First-principles data

At the HLE16 level, the (11-20) surface plane of Ba2H3I in P-3m1 (thickness t = 4.4 Å) shows an electron affinity of 1.7 eV.
In the lab, CuAlS2 (chalcopyrite) shows a band gap of 3.5 eV (approximate). At the Hartree-Fock level, CuAlS2 in P-4m2 shows a calculated widest gap near the Fermi level of 9.711 eV and a calculated gap between filled and empty levels of 9.711 eV.